DFT-r2SCAN gives a (001) slab of tantalum molybdenum boride (TaMoB2) [Amm2, No. 38] an E_surf of 3.56 J/m^2.

DFT-r2SCAN gives a (100) slab of indium titanium molybdenum oxide (InTiMo2O6) [Amm2, No. 38] an E_surf of 0.10 J/m^2.